Computed values

DFT (PBEsol) predicts that TaAu<sub>3</sub> (Fm-3m, no. 225) (remark: doubtful: the cell and its end members may not have kept one structure) has a mixing energy relative to Ta and Au in the Im-3m structure of -28.94 meV per atom.